Computed values

* AlLaZn (C2/m): r²SCAN compression modulus 56 GPa
* PtCuGa4 (P4/mmm): r²SCAN compression modulus 108 GPa
* Mn7N2Pt (P4/mmm): r²SCAN compression modulus 128 GPa
* LaB2O4Cl (P-1): r2SCAN+rVV10 compression modulus 83 GPa
* BaCoO5Y2 (P21/c): r2SCAN+U compression modulus 137 GPa
* O3SnZr (R-3): r2SCAN+rVV10 compression modulus 40 GPa
* Ca5Ge3F (I4/mcm): r²SCAN compression modulus 48 GPa
* SrLaGa3 (Cmcm): r²SCAN compression modulus 50 GPa
* BiGe2Sr5 (I4/mcm): PBEsol compression modulus 33 GPa
* YIr2B2 (Fddd): r²SCAN compression modulus 210 GPa
* Nb2O13Te4 (Pc): r²SCAN compression modulus 46 GPa
* Pb4Se3S (P4/mmm): r2SCAN+rVV10 compression modulus 56 GPa
* BaGaPd2 (Pmmn): r2SCAN+rVV10 compression modulus 60 GPa
* CoGeLu (Pnma): r²SCAN compression modulus 108 GPa
* GdNaO6Ti2 (Pmc21): r2SCAN+U compression modulus 163 GPa
* B3O6Sc (C2): r2SCAN+rVV10 compression modulus 72 GPa
* MnP-type IrSi (Pnma): PBEsol compression modulus 233 GPa
* Fe7Ti5O18 (P1): r2SCAN+U compression modulus 189 GPa
* PmZn3 (P63/mmc): r²SCAN compression modulus 71 GPa
* hafnium silicon telluride (P4/nmm): r2SCAN+rVV10 compression modulus 54 GPa
* InP3O9 (Cc): r²SCAN compression modulus 50 GPa
* O12P4Sn (Pbcn): r²SCAN compression modulus 22 GPa
* Ba3In5Pd6 (Immm): r²SCAN compression modulus 59 GPa
* Ti4SiC2 (Cmcm): r²SCAN compression modulus 166 GPa